Calculated properties

Compound & System & Method & Remark & Result \\
\hline
a regular Ge-Ge bond with added H and F near the interface of GeO2 on Ge(001) & 1.1 Å into the Ge from interface 1 & HISS & one site in one model; not checked against measurements & binding energy of H and F relative to the free atoms (positive = bound), charge 0 in initial and final configurations 5.92 eV; binding energy (positive if bound) relative to a free H atom and a free F atom (Fermi level at the VBM of Ge) 5.92 eV; binding energy (positive if bound) relative to a free H atom and a free F atom (Fermi level at mid-gap of Ge) 5.92 eV; binding energy (positive if bound) relative to a free H atom and a free F atom (Fermi level at the CBM of Ge) 5.92 eV \\
an O vacancy with added H and F near the interface of monoclinic HfO2(001) on amorphous SiO2 & 0.7 Å into the monoclinic HfO2 from interface 1 & HISS & one site in one model; not checked against measurements & binding energy of H and F relative to the free atoms (positive = bound), charge +2 in initial and final configurations 8.52 eV; binding energy of H and F relative to the free atoms (positive = bound), charge +1 in initial and final configurations 7.12 eV; binding energy of H and F relative to the free atoms (positive = bound), charge 0 in initial and final configurations 9.50 eV; binding energy (positive if bound) relative to a free H atom and a free F atom (Fermi level at the VBM of monoclinic HfO2) 8.52 eV; binding energy (positive if bound) relative to a free H atom and a free F atom (Fermi level at mid-gap of monoclinic HfO2) 8.52 eV; binding energy (positive if bound) relative to a free H atom and a free F atom (Fermi level at the CBM of monoclinic HfO2) 9.50 eV \\
V_O with H and F added, near the amorphous SiO$_{2}$/amorphous InGaZnO$_{4}$ interface & 1.2 Å into the a-InGaZnO$_{4}$ from interface 2 & HISS & one site in one model; includes a wider rearrangement of the stack; a lower structure may be missing; not checked against measurements & binding energy of H and F relative to the free atoms (positive = bound), charge +2 in initial and final configurations 8.46 eV; H + F binding energy vs. free atoms, positive when bound, E$_{F}$ at the a-InGaZnO$_{4}$ VBM 8.46 eV; energy gained on binding an isolated hydrogen atom and an isolated fluorine atom, Fermi level at mid-gap of amorphous InGaZnO$_{4}$ 8.46 eV \\
an O vacancy with added H and F near the interface of orthorhombic Hf0.5Zr0.5O2(100) on amorphous SiO2 & 0.3 Å into the orthorhombic Hf0.5Zr0.5O2 from interface 1 & HSE06 & one site in one model; not checked against measurements & binding energy of H and F relative to the free atoms (positive = bound), charge +2 in initial and final configurations 7.13 eV; binding energy of H and F relative to the free atoms (positive = bound), charge +1 in initial and final configurations 6.92 eV; binding energy of H and F relative to the free atoms (positive = bound), charge 0 in initial and final configurations 7.67 eV; binding energy of H and F relative to the free atoms (positive = bound), charge -1 in initial and final configurations 7.52 eV; binding energy of H and F relative to the free atoms (positive = bound), charge -2 in initial and final configurations 7.58 eV; binding energy (positive if bound) relative to a free H atom and a free F atom (Fermi level at the VBM of orthorhombic Hf0.5Zr0.5O2) 7.13 eV \\